Computed values

formula & symmetry & system & theory & remark & result \\
\hline
a-In-Ga-O (cation ratio In:Ga = 1:5) & - & O atom (bonded to 3 Ga at 1.83 to 1.95 Å) (the highest in coupling of 3 such), defect-free, melt-quenched sample 7 & r2SCAN with semicore states & such values missed their lab check; a learned potential made the glass; the sign means little, as η is near 1 & ¹⁷O C_Q 5.70 MHz \\
amorphous In-Ga oxide (In:Ga = 1:2) & - & Ga atom (bonded to 4 O; 2.30 Å from the defect) at an O vacancy holding two H (charge 0; as two H on metals; the missing O was bonded to 2 In and 1 Ga; nearest metals Ga at 1.9 Å, Ga at 2.7 Å, In at 2.9 Å, Ga at 3.2 Å and In at 3.3 Å) & r²SCAN & such values missed their lab check; a learned potential made the glass & nuclear quadrupole coupling constant C_Q of ⁷¹Ga 20.6 MHz; η$_{Q}$ 0.51 \\
bare Si(100), with buckled dimers (p(2×2)) & - & one impact of a neutral 25 eV Ar atom, incident at 75° from the normal, on a line that passes 1.56 Å from Si at the top and 1.55 Å from Si 0.7 Å below the top, slab at 0 K, depths below the host's highest atom, negative above it & r2SCAN molecular dynamics & one trajectory, not a mean & E$_{kin}$,proj(t = 1.2 fs) 25.00 eV; E$_{kin}$,proj(t = 7.1 fs) 25.00 eV; E$_{kin}$,proj(t = 13 fs) 25.01 eV; E$_{kin}$,proj(t = 18.9 fs) 25.05 eV; E$_{kin}$,proj(t = 24.8 fs) 25.06 eV; E$_{kin}$,proj(t = 30.7 fs) 25.00 eV \\
a Si dangling bond (backed by three Si) near the interface of HfO2 on Si(001) & - & 0.7 Å into the Si from interface 2, the lower (001) face of Si against HfO2, total charge 0, reaction: Si• + H2S → Si-SH + H & r2SCAN+rVV10 + transition-state theory with a kT/h prefactor & one path at one site in one model; a route with other bond changes is lower; the released atom ends up bonded, not free; not checked against measurements & common logarithm of the zero-point-corrected back-reaction rate in s⁻¹ at 125 °C 1.6; common logarithm of the zero-point-corrected back-reaction rate in s⁻¹ at 400 °C 6.4 \\
BAs (F-43m) with 6.25% of the B atoms replaced by Ge (2.3×10²¹ cm⁻³) & - & periodic dopants in charge state q = 0, undoped lattice parameters from r2SCAN, w/o SOC & r²SCAN & the same calculation in HSE06 missed its lab check & conduction-electron optical mass m$_{opt}$ 0.404 m_0; ħω_p 2.79 eV \\
a-Al$_{2}$O$_{3}$-coated a-InGaZnO$_{4}$ & - & In atom (bonded to 5 O at 2.04 to 2.32 Å; 3.2 Å from the defect's centre; 0.9 Å into the amorphous InGaZnO4 from the interface) at an O vacancy with added N (charge +4; spin moment 1 μB; 3.4 Å into the amorphous InGaZnO4 from the interface) in a stack & PBEsol ΔSCF on HSE06 geometries & atoms' shifts narrowly missed their lab check; one small model of the interface; the mean of any spin-split line; includes a wider rearrangement of the stack; an unsure alignment; atoms move off their sites; the defect has rebonded away from its first site & In 3d chemical shift relative to the same atom in the absence of the defect 0.43 eV \\
a-Ga-Zn-O (cation ratio Ga:Zn = 2:1) & - & Ga atom (bonded to 4 O; 3.47 Å from the defect) at interstitial H (charge +1; as a hydroxyl; nearest metals Ga at 2.4 Å, Zn at 2.5 Å, Ga at 2.6 Å, Ga at 3.0 Å and Ga at 3.1 Å) & LAK on r2SCAN geometries & such values missed their lab check; a learned potential made the glass & nuclear quadrupole coupling constant C_Q of ⁷¹Ga -15.6 MHz \\
reaction SiHC(CH3)(NCH3)2* → Me-amd* + SiH* on Ni/Si-terminated NiSi(010) (axes b < a < c) & - & Me-amd: N,N'-dimethylacetamidinate & harmonic transition-state theory on RPBE//rev-vdW-DF2 & - & 200 °C forward rate constant, log10(k/s⁻¹) 9.7; 300 °C forward rate constant, log10(k/s⁻¹) 10.4; 400 °C forward rate constant, log10(k/s⁻¹) 10.8; log10(k$_{rev}$/s⁻¹) at 300 °C, per site at unit coverages -1.3 \\
elementary step Al(CH$_{3}$)$_{2}$Cl* → Al(CH$_{3}$)Cl* + CH$_{3}$* on RhAl(110) (Al/Rh termination) precovered with 5.9 Cl per nm² & - & slab area 1.01 × 10⁻¹⁴ cm² per cell & r2SCAN+rVV10//rev-vdW-DF2 & the same calculation in rev-vdW-DF2 missed its lab check on clean surfaces' barriers; the barrier may be too high, as the path starts above the reactants' lowest state; the layer rearranges into a higher form than its reference, and a lower one may exist & apparent activation energy relative to the gas-phase reactant -0.67 eV; ΔE$_{TS}$ relative to the clean surface (gas-phase reference for both) 1.17 eV \\
a single Cr adatom on bare RuAl(110) & - & - & rev-vdW-DF2 & - & nearest-neighbour distance to Ru at the preferred adsorption site 2.30 angstrom; elevation above the unadsorbed surface's outermost atom at the energetically lowest site 1.75 angstrom; Bader charge in the most favourable adsorption site 0.35 e; unsigned Hirshfeld spin moment of the adatom in its ground-state adsorption site 2.91 μ_B \\
amorphous In-Ga-Zn-O (In:Ga:Zn = 1:1:4) & - & Zn atom (bonded to 4 O; 3.80 Å from the defect) at an O vacancy with one H 3.8 Å away (charge -1; as H on metal; the missing O was bonded to 1 In, 1 Ga and 2 Zn; the metals nearest to the vacant site are Zn at 1.6 Å, In at 1.6 Å, Zn at 2.1 Å, Zn at 2.4 Å and Ga at 2.9 Å) & LAK on r2SCAN geometries & such values missed their lab check; a learned potential made the glass; it may ionize in a larger cell; metals trap two of the electrons, and in HSE06 such forms are almost never as stable as charge +1 & QCC C_Q for Zn-67 19.5 MHz \\
oxygen vacancy in amorphous In–Ga–Mg–O (In:Ga:Mg = 1:1:1) & - & mean value over the sites & HSE06 + transition-state theory with r2SCAN prefactors & a learned potential made the glass; not checked against measurements & log10 rate constant (s⁻¹) at 100 °C for the lowest-barrier vacancy migration step, q = +2 4.5; log10 rate constant (s⁻¹) at 250 °C for the lowest-barrier vacancy migration step, q = +2 7.0; log10 rate constant (s⁻¹) at 400 °C for the lowest-barrier vacancy migration step, q = +2 8.3 \\
clean silicon (001) 2×1 surface under an equibiaxial in-plane strain of +3.0% & - & neutral Al atom on Si's site, slab model with a 2.51 nm² lateral cell & r2SCAN+rVV10 & a bare dimer is flat rather than buckled in some state; a structure isn't fully relaxed; on this stretched face a flat dimer may be lower; the reference has a trapped carrier, so it depends on that one's depth & bond-averaged d(Al–host) for Al in the surface atomic layer 2.43 angstrom; mean bond length of Al to its host neighbors in the third layer, inter-row site 2.47 angstrom; average Al–host bond length, fourth atomic layer, between dimer rows 2.47 angstrom; mean Al–host bond length in the ninth atomic layer 2.45 angstrom \\
amorphous In-Ga-Zn-O (In:Ga:Zn = 2:1:2) & - & O atom (bonded to 3 In and 1 Zn; 3.50 Å from the defect) at an O vacancy (charge 0; the missing O was bonded to 2 In and 2 Ga; nearest metals In at 1.9 Å, Ga at 2.1 Å, Ga at 2.2 Å, In at 2.4 Å and Zn at 2.9 Å) & HSE06 on r2SCAN geometries & such values missed their lab check; a learned potential made the glass; it may ionize in a larger cell & ¹⁷O C_Q -3.84 MHz \\
clean Pt(111) & - & Ru atom (bonded to 4 O) of intact adsorbed RuO4, areal coverage of 0.94 per square nanometer & r2SCAN+rVV10 & - & d$_{min}$(Ru–O) 1.68 angstrom; Ru-O bond length (max) 1.79 angstrom; vertical distance above the highest heavy atom of the adsorbate-free surface 2.7 angstrom \\
gas-phase dissociative ionization e⁻ + SbCl2(OiPr) → SbCl2⁺ + OiPr + 2 e⁻ & - & - & B2GP-PLYP-D3(BJ)//ωB97X-D3(BJ) & not checked against measurements & thermochemical threshold E$_{th}$(0 K) 11.56 eV \\
titanium impurity at the CSL Σ9 (114)[1$\bar{1}$0] symmetric tilt boundary in fcc rhodium & - & one impurity atom per 1.23 nm² & r²SCAN & not checked against measurements; the host has moments that may be an artifact; the fracture surfaces are metastable & surface segregation energy from a substitutional site in bulk Rh, solute at its most stable site on either fracture surface (negative if bound) -0.57 eV \\
monoclinic zirconium(IV) oxide & #14 & osmium substituting for zirconium, charge -3, spin 1/2, about C1 symmetry, nucleus: O with 1 Os at 1.97 Å and 2 Zr at 2.00 to 2.12 Å, 1.97 Å from the atom with the most spin & HSE06 & this charge is never the stable one & ¹⁷O HFC principal value A$_{ii}$ (lowest in magnitude) 6.29 MHz; oxygen-17 hyperfine interaction tensor eigenvalue with the middle absolute value 8.73 MHz; ¹⁷O A-tensor eigenvalue of largest magnitude -22.6 MHz; core-polarisation term of the isotropic ¹⁷O HFCC 7.18 MHz \\
[Sn(HSO$_{4}$)(SO$_{4}$)(OH)(H$_{2}$O)$_{3}$] dissolved in water & - & octahedral, singlet, ligand bound by 2 sulfuryl O, protonated at sulfuryl O; ligand, in any protonation state: sulfate & ωB97M-V/SMD//B3LYP-D4 with no outer waters & - & energy of the highest occupied molecular orbital -10.632 eV; LUMO energy (may be a diffuse state) -0.205 eV; continuum solvation energy -318.3 kJ/mol; molecular electric dipole moment 24.13 D \\
amorphous In-Ga-Zn-O (In:Ga:Zn = 2:3:1) & - & defect-free, melt-quenched sample 5 & LAK ΔSCF on r2SCAN geometries & such values missed their lab check; a learned potential made the glass & change in the site-averaged binding-energy spacing ΔE$_{B}$(O 1s − In 3d) on going from crystalline In$_{2}$O$_{3}$ to the sample 0.25 eV; average O 1s − Ga 2p core-level binding energy difference minus that of crystalline β-Ga$_{2}$O$_{3}$ -0.24 eV; change in the site-averaged binding-energy spacing ΔE$_{B}$(O 1s − Zn 2p) on going from crystalline ZnO to the sample -0.27 eV \\
polar orthorhombic (Pca21) HfO$_{2}$ with Sc on 6.25% of the cation sites and Mo on 3.12% of the cation sites & - & fully relaxed at zero stress, one Hf$_{29}$Sc$_{2}$MoO$_{64}$ special quasirandom structure, uniform switching path that exchanges the polar and spacer layers & r2SCAN+rVV10 & - & anion switching displacement relative to the cations (mean) 0.568 angstrom; average dynamical charge per anion along the switching path -1.96 e \\
C-type yttrium sesquioxide & - & oxygen–zirconium complex ($\mathrm{O_{i}}$–$\mathrm{Zr_{Y}}$), charge +1, C1 symmetry, local vibrational mode: the only one, mainly a stretch of O-O & PBEsol at r2SCAN's lattice & its lab check passed, but had no case like this & vibrational frequency in the harmonic approximation 911 cm^-1 \\
CH$_{3}$CH(CH$_{3}$)NH$_{2}$* → CH$_{3}$CH(CH$_{3}$)NH* + H* on Al/Cu-terminated η2-CuAl(001) (axes b < c < a) & - & - & RPBE//rev-vdW-DF2 & - & activation energy from the adsorbed reactant 1.08 eV; apparent activation energy relative to the gas-phase reactant 0.38 eV \\
gaseous FeI(CO)2 & - & name: dicarbonyliodoiron & binary-encounter-Bethe (BEB) theory on G0W0 levels//ωB97X-D3(BJ) & not checked against measurements & total electron ionization (EI) cross-section maximum 15.1 Å²; electron ionization (EI) cross-section peak energy 78 eV \\
magnesium monoxide & - & migration of the platinum interstitial, path: the lowest for long-range travel, charge +2 & r²SCAN & not checked against measurements & activation energy for migration 0.80 eV; migration volume ΔV$_{m}$ = ∂E$_{m}$/∂P -0.9 Å³; dE_m/dε for in-plane biaxial strain, (001) plane (ε > 0 in tension, min. over orientations) -59 meV/%; strain derivative of the migration barrier for biaxial strain in the (001) plane (tensile positive), maximum over orientations 84 meV/%; min. dE_m/dε over orientations (uniaxial stress ∥ [110], tensile ε > 0) -32 meV/%; largest (most positive) strain coefficient of the migration energy among orientations, under uniaxial tension along [110] 108 meV/% \\
thermal ALD of ZrSi2 on Si-terminated ZrSi2(021) (axes c < a < b) from Zr(CH3)2Cp2, then SiH3Cl & - & doses: 10 Pa for 2 s then 100 Pa for 10 s, with 5 s purges & a mean-field microkinetic model on r2SCAN+rVV10//rev-vdW-DF2 (worse than guessing on published processes) & this model missed its lab check; the model has no sink for the precursor's carbon, so any that stays limits growth; no growth of ZrSi2, with solid C favoured; that may be false, as this functional puts deposition too far uphill & net areal density of Si atoms added per cycle at 300 °C 0.00 atoms/nm²; net areal density of Zr atoms added per cycle at 300 °C 0.00 atoms/nm² \\
H-decorated V_O near the interface between amorphous Al$_{2}$O$_{3}$ and monolayer WSe$_{2}$ & - & 1.7 Å deep in a-Al$_{2}$O$_{3}$, measured from interface 1 & HISS & one site in one model; not checked against measurements & binding energy of H relative to a free H atom (positive if bound), charge state +1 before and after binding 3.73 eV; binding energy (positive if bound) relative to a free H atom, Fermi level at mid-gap of monolayer WSe$_{2}$ 2.77 eV; binding energy relative to a free H atom, positive if bound, Fermi level at the conduction-band bottom of 1L WSe$_{2}$ 1.86 eV \\
amorphous In-Ga-Zn-O (In:Ga:Zn = 3:1:1) & - & O atom (bonded to 3 In; 3.68 Å from the defect) at interstitial H (charge -1; as a hydroxyl; nearest metals Zn at 2.4 Å, In at 2.6 Å, Ga at 2.6 Å, In at 2.7 Å and In at 2.9 Å) & LAK on r2SCAN geometries & such values missed their lab check; a learned potential made the glass; metals trap two of the electrons, and in HSE06 such forms are almost never as stable as charge +1; includes a lasting rearrangement of the glass & ¹⁷O C_Q 4.23 MHz \\
monoclinic hafnium(IV) oxide & - & tin–barium complex ($\mathrm{Sn_{Hf}}$–$\mathrm{Ba_{Hf}}$), charge -1, spin 1/2, about C1 symmetry, nucleus: O with 1 O at 2.04 Å and 3 Hf at 2.11 to 2.23 Å, with the most spin & DD-PBE0 on HSE06 geometries & - & isotropic ¹⁷O hyperfine constant A$_{iso}$ -74.1 MHz; anisotropic part b of the ¹⁷O hyperfine interaction (A∥ = a$_{iso}$ + 2b) -88.5 MHz; eQV_zz/h at the ¹⁷O nucleus -7.52 MHz; net spin within the atom's Voronoi cell 0.534 electrons \\
gaseous GeCl3(NiPr2) & - & name: trichloro(diisopropylamino)germane & binary-encounter-Bethe (BEB) theory on G0W0 levels//ωB97X-D3(BJ) & this method missed its lab check & total electron ionization (EI) cross-section maximum 32.6 Å² \\
N$_{2}$H$_{4}$* + Cl* → NH$_{2}$NH* + HCl* on Mo(321) (7.2 Cl/nm² precoverage) & - & slab area 1.11 × 10⁻¹⁴ cm² per cell & harmonic transition-state theory on RPBE//rev-vdW-DF2 & the barrier may be too high, as the path starts above the reactants' lowest state & log10 of the site-normalized forward rate constant in s⁻¹ at unit coverages, 200 °C -2.2; log10 of the site-normalized forward rate constant in s⁻¹ at unit coverages, 300 °C 0.6; log10 of the site-normalized forward rate constant in s⁻¹ at unit coverages, 400 °C 2.6; log10(k$_{rev}$/s⁻¹) at 300 °C, per site at unit coverages 9.1 \\
Ge(110):H, one H on each top Ge atom, after substituting Cl for 6.6 H per nm² & - & reaction H(surface) + HCl(g) → Cl(surface) + H2(g), periodic surface cell, 1.36 nm² in area & r2SCAN+rVV10 & this method missed its lab check on metals & cumulative average reaction energy up to this coverage, starting from zero -0.58 eV; mean energy change of the reaction on going from 4.4 nm⁻² to this coverage -0.36 eV \\